Formula; Space group; Functional; Remark; Alloy formation enthalpy from the R3m parent compounds BaCdPCl and BaCdPBr [meV per atom]
Ba2Cd2P2BrCl; Pm; HSE06+D3(BJ); doubtful: it includes the strain energy of another functional's geometry; 1.680
ordered BaCdPBr0.25Cl0.75; R3m, No. 160; DFT (LDA); doubtful: it includes the strain energy of another functional's geometry; 1.785
ordered BaCdPBr0.75Cl0.25; R3m, No. 160; DFT (LDA); doubtful: it includes the strain energy of another functional's geometry; 1.459